Simulation summary

amorphous ternary oxide containing indium and zinc in a mole ratio of 1 to 3, Zn atom (bonded to 4 O; 3.03 Å from the defect) at an O vacancy holding one H (charge -1; as H on metal; the missing O was bonded to 1 In and 3 Zn; nearest metals Zn at 1.9 Å, Zn at 2.1 Å, Zn at 2.1 Å, In at 2.2 Å and Zn at 3.1 Å); LAK on r2SCAN geometries (remark: such values missed their lab check; a learned potential made the glass; it may ionize in a larger cell; metals trap two of the electrons, and in HSE06 such forms are almost never as stable as charge +1); ⁶⁷Zn quadrupolar coupling constant C_Q 38.4 MHz
amorphous ternary oxide containing gallium and zinc in a mole ratio of 1 to 1, Zn atom (bonded to 4 O at 1.91 to 2.07 Å), quenched, defect-free, sample ID 5; r2SCAN with semicore states (remark: such values missed their lab check; a learned potential made the glass); ⁶⁷Zn quadrupolar coupling constant C_Q -23.1 MHz